aqueous equilibrium [Bi(NH3)3(H2O)3]³⁺ + NH3 + H2O ⇌ [Bi(NH3)4(H2O)4]³⁺ by ωB97M-V/SMD//B3LYP-D4 with 12 explicit outer waters plus a DLPNO-CCSD(T) correction found without them (remark: the same calculation in ωB97M-V/SMD missed its lab check; the method's mean absolute error on like measurements is 2.3 log units) → log10 of the binding constant at 25 °C 5.2
diamond cubic silicon [Fd$\bar{3}$m], Ta$_\text{i}$, charge 0, spin 1/2, about C3v symmetry, nucleus: Si with 4 Si at 2.32 to 2.35 Å, 4.84 Å from the atom with the most spin by HSE (remark: sensitive to the k-mesh) → net spin on the atom (in its Voronoi cell) 0.030 electrons, net s spin on the atom (in its PAW sphere) 0.006 electrons, net p spin on the atom (in its PAW sphere) 0.013 electrons
gas-phase reaction Bi(iBu)3 → Bi(iBu)2 + iBu by PBE0-D3(BJ) → Bi-C distance to the leaving ligand in the reactant 2.274 Å, total Wiberg-Mayer bond order to the leaving ligand 0.92, relaxed force constant of the bond that breaks 168 N/m, Bader charge on the leaving ligand in the reactant -0.29 e, electronic dissociation energy to unrelaxed fragments 249 kJ/mol
substitutional P on the Ti site 1.3 Å below the Si-terminated C49-TiSi$_{2}$(021) surface, axes a < c < b, P relaxes off the site by rev-vdW-DF2 (remark: the real surface would probably be partly covered by its own adatoms; metastable, as the impurity lies lower away from the site) → height of P above the clean surface's top atoms 0.72 Å, displacement of P from the lattice site 2.14 Å, distance from P to the nearest Si 2.27 Å, Bader charge of P -1.08 e, largest displacement of a host atom 1.16 Å
splitting of RhO(CH$_{2}$CHCH$_{2}$)* into co-products RhO* and CH$_{2}$CHCH$_{2}$* on the (211) face of rhodium by rev-vdW-DF2 → Rh-C distance in the transition state (breaking bond) 3.38 Å, magnitude of the transition state's imaginary frequency (rigid slab) 77 cm-1, net Bader charge on the adsorbate in the transition state -0.69 e, zero-point correction to the forward barrier 0.00 eV
H-containing amorphous SiOCN (11 at.% H, simulated as Si$_{40}$O$_{40}$N$_{18}$C$_{10}$H$_{14}$), reaction Si-O + H2O → Si-OH + H-O of one molecule with one Si-O bond, one typical scissile bond of 1.63 Å, first coordination shell of the attacked Si: 2 O, 1 N, 1 C, of the leaving O: 2 Si subtending 126° by transition-state theory on r2SCAN+rVV10 (remark: not checked against measurements; the glass is a bond-switching model; the attacked bond doesn't fully break; no tunnelling or back reaction) → log10 of the prefactor in s⁻¹ (including the zero-point term, 25 °C) 13.7, log10 of the rate constant in s⁻¹ (once the molecule is beside the bond, 400 °C) -2.8, log10 of the rate per bond in s⁻¹ (in equilibrium with the gas at 1 bar, 400 °C) -4.5, log10 of the prefactor in s⁻¹ (including the zero-point term, 400 °C) 12.7, log10 of the rate constant in s⁻¹ (once the molecule is beside the bond, 900 °C) 3.4, log10 of the rate per bond in s⁻¹ (in equilibrium with the gas at 1 bar, 900 °C) -0.3
gas-phase dissociation AsHPh⁻ → AsH + Ph⁻ by ωB97M-V//ωB97X-D3(BJ) (remark: not checked against measurements) → dissociation energy at 0 K 3.34 eV
β-Ga2O3 [C2/m], interstitial N, charge -1, on the O site with 3 Ga at 1.84 to 1.94 Å, atom: O with 1 N at 1.44 Å and 2 Ga at 1.98 Å, part of the defect by r2SCAN ΔSCF (remark: such values missed their lab check) → core-level O 1s binding-energy shift (relative to the mean over O's sites in the perfect crystal) -0.33 eV, initial-state part of the O 1s shift (relative to the mean over O's sites in the perfect crystal) -0.59 eV, final-state (screening) part of the O 1s shift (relative to the mean over O's sites in the perfect crystal) 0.26 eV
tetragonal molybdenum disilicide [I4/mmm], isolated [100] wire in vacuum, 1.06 nm in diameter,, 21 atoms per unit cell, composition Mo$_{7}$Si$_{14}$, T = 300 K, transport along the wire axis by PBEsol + non-self-consistent spin-orbit coupling on rescaled r2SCAN geometries (remark: not checked against measurements; functionals differ widely on its moments; its moments gain little, and may vanish with more k-points) → ballistic conductance 5.58 G₀, ballistic conductance per cross-sectional area 0.495 ×10¹⁵ S/m², ratio to the bulk's ballistic conductance per area 4.23, ratio to the bulk's conductivity (at the same constant relaxation time) 2.46
charge-compensated Mg-doped tetragonal Hf$_{0.5}$Zr$_{0.5}$O$_{2}$ (P42/nmc) with Mg on 3.12% of cation sites and vacancies on 1.56% of O sites, film constrained in plane to the (001) net of the polar phase, biaxially strained by +1%, own lowest-energy orientation, alloy modeled by one Zr$_{16}$Hf$_{15}$MgO$_{63}$ SQS by r2SCAN+rVV10 (remark: not checked against measurements; the tetragonal cell is distorted, and is tetragonal only on average) → mean optical permittivity 4.82
InGaZnO$_{4}$ with an amorphous structure, In atom (neighbours O at 2.02, 2.10, 2.11 and 2.12 Å; nearest metal Ga at 3.15 Å; 2.68 Å from the defect) at interstitial H (charge 0; as H on metal; nearest metals Zn at 1.7 Å, In at 2.1 Å, In at 2.7 Å, In at 3.1 Å and Ga at 3.3 Å) by r²SCAN (remark: a learned potential made the glass; the structure isn't a minimum in HSE06; this method's Ga and In couplings were 30 to 70% too small in two measured radicals; the isotropic part lacks core polarization; this form is never the stable one in HSE06) → isotropic ¹¹⁵In hyperfine coupling -82.4 MHz, principal ¹¹⁵In hyperfine value (smallest in size) -80.0 MHz, principal ¹¹⁵In hyperfine value (middle in size) -81.2 MHz, principal ¹¹⁵In hyperfine value (largest in size) -85.8 MHz
triclinic ordered Hf$_{0.5}$Zr$_{0.5}$O$_{2}$ [P$\bar{1}$], W$_\text{Zr}$, ordered alloy by DD-RSH-CAM → distance from the W atom to its nearest neighbour, O (charge +2) 1.84 Å, displacement of the W atom from the lattice site (charge +2) 0.04 Å, distance from the W atom to its nearest neighbour, O (charge +1) 1.91 Å, displacement of the W atom from the lattice site (charge +1) 0.04 Å, distance from the W atom to its nearest neighbour, O (charge 0) 2.02 Å, displacement of the W atom from the lattice site (charge 0) 0.05 Å
amorphous Al$_{2}$O$_{3}$ with 7.2 OH/nm², reaction OH* + BuCCH → C6H9* + H2O (BuCCH = 1-hexyne), simulation cell cross-section 1.11 nm² by ωB97M-V//r2SCAN+rVV10 (remark: r2SCAN+rVV10 missed its lab check on barriers; includes a surface proton's move; one patch of a glass that a learned potential made; the slab has a lower form) → activation barrier (from the adsorbed state) 1.30 eV
alpha-platinum dibismuthide, relaxed using the r2SCAN functional, a the shortest axis and c the longest by r²SCAN (remark: without dispersion, so weakly bound layers or chains may lie too far apart) → product ρλ of resistivity and mean free path (constant mean free path, along a) 43.7 ×10⁻¹⁶ Ω m², product ρλ of resistivity and mean free path (constant mean free path, along b) 40.5 ×10⁻¹⁶ Ω m², product ρλ of resistivity and mean free path (constant mean free path, along c) 38.1 ×10⁻¹⁶ Ω m², product ρλ of resistivity and mean free path (constant mean free path, from the conductivity's mean over directions) 40.6 ×10⁻¹⁶ Ω m²
amorphous Si3N4 with 4.3 NH2 and 4.3 NH per nm², H2 adsorbed on a full inhibitor layer of benzenethiol (bound by PhSH + NH2* → C6H5S* + NH3; 3.4 per nm²), 1.16 nm² cell by HSE06-D3(BJ)//r2SCAN+rVV10 (remark: r2SCAN+rVV10 missed its lab check on layers' densities and losses; one patch of a glass that a learned potential made; the slab has a lower form) → molecular adsorption energy (negative if bound) -0.08 eV
Si dangling bond with two N and one O back bonds near the Si(001)/Si$_{4}$O$_{5}$N$_{2}$ interface, 1.9 Å into the amorphous Si4O5N2 from interface 1, total charge 0, reaction: Si• + H2O → Si-OH + H by HSE (remark: one path at one site in one model; an end point may not be fully relaxed; the path dips below its start; not checked against measurements) → reaction energy (final less initial state) -0.05 eV
bare TiN(100) surface, F atom (bonded to Ti of the surface; one of 3 alike) of reacted NF3 (split into N (on N and Ti) and 3 × F (on Ti)), θ = 0.86 nm⁻² by r2SCAN ΔSCF on r2SCAN+rVV10 geometries (remark: its lab check passed, but had no case like this; other products may be lower) → core-level F 1s binding energy (from the Fermi level, calibrated to one measured line) 683.96 eV
Mo(110) (clean surface), bis(tert-butylimido)bis(dimethylamido)molybdenum adsorbed on a full inhibitor layer of pyridine (bound by pyridine → C5H4N* + ½ H2; 4.6 per nm²), less one molecule per cell,, simulation cell cross-section 1.54 nm² by transition-state theory on r2SCAN+rVV10 (remark: not checked against measurements; its electronic state is in doubt; with estimated vibrations) → Arrhenius activation energy of molecular desorption (250 °C) 0.75 eV, log10 of the prefactor of molecular desorption in s⁻¹ (250 °C) 19.7, log10 of the rate constant of molecular desorption in s⁻¹ (150 °C) 10.7, log10 of the rate constant of molecular desorption in s⁻¹ (250 °C) 12.5
one Mg atom on free-standing monolayer 1H-WSe2 with a vacancy of one W and three of its Se neighbours (cut from the upper face) by r2SCAN+rVV10 (remark: not checked against measurements; leaving the opening costs more) → barrier to pass through the sheet from where it lands (from above) 0.38 eV, barrier to pass through the sheet from where it lands (from below) 0.06 eV
solid-state ZrBr$_{4}$, molecular crystal, space group Pa-3, 8 formula units per primitive cell, hypothetical packing copied from the Ti analogue by r2SCAN+rVV10//rev-vdW-DF2 (remark: the same calculation in rev-vdW-DF2 missed its lab check on differences between like compounds; the real compound may be bridged, and far less volatile) → static sublimation energy (no vibrations) 62.5 kJ/mol, sublimation enthalpy at 298 K 57.5 kJ/mol
SiH(NMe2)3 adsorbed on bare RuAl(110), coverage 1.00 per nm², reacted: split into SiC6H18N3 (on Ru) and H (on Ru), 1 Si-H bond opened by r2SCAN+rVV10 (remark: this method missed its lab check; other products may be lower) → reactive adsorption energy from the gas (negative if exothermic) -3.19 eV
amorphous SiO$_{2}$ bearing 4.1 silicon-bound CH$_{3}$ groups per square nanometer, surface C atom (bonded to 3 H, and to C of the adsorbate; 0.2 Å above the adsorbate-free surface's top heavy atom) beside reacted 2,2,6,6-tetramethyl-3,5-heptanedione (enol) (turned into C12H23O2 (with CH3 from the slab, on Si)), θ = 0.34 nm⁻² by HSE06 ΔSCF on r2SCAN+rVV10 geometries (remark: its lab check passed, but had no case like this; one small patch, and a learned potential made the glass; other products may be lower) → core-level C 1s binding energy (from the vacuum level of the adsorbate-free surface, calibrated to one measured line) 289.40 eV
trifluoroacetylacetone (enol) adsorbed on hydroxylated anatase TiO2(001), with 4.7 terminal OH per nm², coverage 0.78 per nm², intact by r2SCAN+rVV10 (remark: the real surface's reconstruction is left out) → deformation energy of the surface 0.34 eV, deformation energy of the adsorbate 0.07 eV, interaction energy of the deformed adsorbate and surface -1.31 eV, nonlocal dispersion term of the adsorption energy -0.45 eV
cubic intermetallic Al$_{2}$Y [Fd$\bar{3}$m], Al–Y vacancy pair by r²SCAN (remark: not checked against measurements) → migration volume 3.2 Å³, Vineyard attempt frequency 7.9 THz, magnitude of the saddle's imaginary frequency 4.1 THz
amorphous multicomponent oxide with In, Ga and Zn cations in a mole ratio of 3:1:1, Ga atom (bonded to 4 O; 3.21 Å from the defect) at an O vacancy (charge 0; the missing O was bonded to 2 In and 1 Zn; nearest metals In at 1.3 Å, In at 2.2 Å, Zn at 2.8 Å, Ga at 3.2 Å and In at 3.5 Å) by r²SCAN (remark: not checked against measurements; a learned potential made the glass; includes a lasting rearrangement of the glass; with the core hole its sign may differ) → initial-state Ga 1s binding-energy shift (relative to its element's mean in the defect-free film) 0.24 eV, initial-state Ga 1s binding-energy shift (relative to the same atom without the defect) 0.28 eV
4H-silicon carbide, B$_\text{i}$, 4H polytype, charge +3, atom: Si with 4 C at 1.83 to 1.94 Å and 1 B at 2.31 Å, 2.3 Å from the defect by r²SCAN → Bader charge of Si (ground state) 2.75 e, change in the Bader charge of Si (from the perfect crystal) 0.01 e
Ga-Zn-O in the amorphous phase (Ga:Zn at. ratio 1:1), H atom (of a hydroxyl; nearest O at 0.979 and 1.93 Å; its O has Ga at 1.86 Å (which has 4 O), Zn at 2.14 Å (5 O)) at interstitial H (charge -1; as a hydroxyl; nearest metals Ga at 2.3 Å, Zn at 2.5 Å, Zn at 2.8 Å, Zn at 2.9 Å and Zn at 3.0 Å) by r²SCAN (remark: such values missed their lab check, which had only other elements; a learned potential made the glass; metals trap two of the electrons, and in HSE06 such forms are almost never as stable as charge +1; includes a lasting rearrangement of the glass) → quadrupole coupling C_Q of ²H 0.252 MHz, field-gradient asymmetry η 0.12
vacant N site near the interface of Si$_{3}$N$_{4}$ on both polar faces of GaN, 5.3 Å into amorphous Si$_{3}$N$_{4}$ from interface 2 (N face, (000$\bar{1}$), of GaN), site bonded to 3 Si by r²SCAN (remark: one site in one model; shallow levels aren't counted; includes a wider rearrangement of the stack; the defect moves or rebonds away from this site) → stable charge with the Fermi level at the VBM of GaN 3 e, stable charge with the Fermi level at the CBM of GaN -1 e
4-layer stack of InSe in AbbA BccB CbbC AccA stacking, stacking sequence read from the bottom up, capital letters denote anions by rev-vdW-DF2 (remark: not checked against measurements) → mean electrostatic potential at layer 2's atoms minus layer 1's (from the bottom) 8.4 mV, mean electrostatic potential at layer 3's atoms minus layer 2's (from the bottom) 0.0 mV, mean electrostatic potential at layer 4's atoms minus layer 3's (from the bottom) -8.4 mV
gas-phase dissociation Mo(NtBu)2(NH2)2 → Mo(NtBu)(NH2)2 + NtBu by r2SCAN-D4//ωB97X-D3(BJ) (remark: not checked against measurements; a ground state's spin is unsure) → bond dissociation energy at 0 K 5.04 eV
gas-phase reaction SiH$_{2}$Cl$_{2}$ + CH$_{3}$CH(CH$_{3}$)OH → SiHCl$_{2}$OCH(CH$_{3}$)$_{2}$ + H$_{2}$ by r2SCAN-D4//ωB97X-D3(BJ) → reaction enthalpy at 298 K -116.4 kJ/mol
non-polar orthorhombic (Pbcn) HfO2 with Ce on 12.5% of the cation sites, with the dopants clustered on neighbouring sites, Hf$_{28}$Ce$_{4}$O$_{64}$ supercell, cell shape and volume relaxed to zero stress by r2SCAN+rVV10 → mean Bader charge of Ce 2.43 e, mean Bader charge of Hf 2.74 e, mean Bader charge of O -1.35 e